DFT results

According to r²SCAN, monoclinic CuPdS2 in C2/m, monoclinic has a net spin moment of 0.0 μ_B/atom. According to HSE06, HfV2O6 in P42/mnm has a net spin moment of 0.2 μ_B/atom. According to r²SCAN, orthorhombic Ga8Rh3Y3 in Immm, orthorhombic has a net spin moment of 0.0 μ_B/atom. At the r2SCAN+D4 level, monoclinic BiLi5S4 in P2/m, monoclinic shows a net spin moment of 0.0 μ_B/atom. At the HSE06+D3 level, orthorhombic Nd4O4Se3 in Amm2, orthorhombic (remark: 4f moments left out) shows a net spin moment of 0.0 μ_B/atom. According to r²SCAN, ErBe13 in Fm-3c (remark: 4f moments left out) has a net spin moment of 0.0 μ_B/atom. According to r2SCAN+rVV10, CaRu2As2 in I4/mmm has a net spin moment of 0.0 μ_B/atom. According to HSE06+D3, chalcopyrite AlLiTe2 has a net spin moment of 0.0 μ_B/atom.